Simulation summary

According to r2SCAN+U, Ba2La3Ti2Nb2O15 [P-3c1] has a magnetic moment of 0.04 μ_B/atom.

According to r2SCAN, Na₄MnN₃ [C2/c] has a heat of formation of -0.29 eV per atom.

At the r2SCAN+rVV10 level, Cs₂SBr₄ [I4/mmm] shows an energy offset between the first and second valence bands of 0.50 eV.

At the r2SCAN+rVV10 level, Sr₃Te₂Se [Immm] shows a ⟨q_Bader⟩(Sr) of 1.49 e, a ⟨q_Bader⟩(Te) of -1.47 e and a ⟨q_Bader⟩(Se) of -1.52 e.

According to r2SCAN+U, CuZn₂WO₆ [P1] has a ⟨q_Bader⟩(Cu) of 1.26 e, a ⟨q_Bader⟩(Zn) of 1.38 e, a ⟨q_Bader⟩(W) of 3.20 e and a ⟨q_Bader⟩(O) of -1.20 e.

According to r2SCAN, Hf₂(CN₂)N₂ [P-3m1] has a r2SCAN band gap without spin-orbit coupling of 2.80 eV.

According to r2SCAN+rVV10, Ca2NiGa [R3m] has an elastic tensor component C11 of 57.4 GPa, an elastic tensor component C12 of 45.0 GPa, an elastic tensor component C13 of 19.2 GPa, an elastic tensor component C33 of 30.2 GPa, an elastic tensor component C44 of 8.5 GPa and an elastic tensor component C14 of 4.2 GPa.

According to r2SCAN shifted to the HSE06 gap, hexagonal yttrium oxysulphide has a zero-frequency electronic refractive index of 2.15, a high-frequency dielectric constant of 4.62, an optical constant n at 589 nm of 2.20, a long-wavelength birefringence of 0.001, a birefringence value (Δn) at λ = 589 nm of 0.000 and a constringence of 29. As measured, it has a refractive index of 2.15.

At the r2SCAN level, Li3CrNp2Se6 [C2/m] shows a local magnetic moment on Cr of 3.14 μ_B and a local magnetic moment on Np of 3.69 μ_B.

According to r2SCAN+rVV10, BaCuS₃ [P2₁] has a resistivity × MFP, worst axis of 84.9 ×10⁻¹⁶ Ω m².

At the HSE06 level, LiCo₂TeO₆ [P1] shows a calculated E_gap of 1.84 eV.

According to r2SCAN, Ba2NiGa7 [P-4m2] has a density ρ of 6.34 g/cm³.